Computed values

| Compound | Space group | System | Theory | Remark | Rh 3d binding energy minus that of interstitial rhodium in charge state -1 [eV] | Final-state relaxation contribution to the Rh 3d BE shift (reference: Rh interstitial at charge -1) [eV] |
|---|---|---|---|---|---|---|
| 4H-carborundum | P6$_{3}$mc | Rh in an interstitial position (Rh$_\text{i}$), 4H polytype, charge +3, atom: Rh with 6 C at 2.16 to 2.20 Å and 6 Si at 2.18 to 2.67 Å, part of the defect | r2SCAN ΔSCF | such values missed their lab check, which had only other elements; less sure, as charge may have moved towards the hole | 4.28 | -0.12 |